First-principles data

MACE-MPA-0 (machine-learned potential) gives hexagonal NiMoP₂ [P6₃/mmc] a lowest optical phonon at the zone centre (negative if imaginary) of 93.45 cm⁻¹.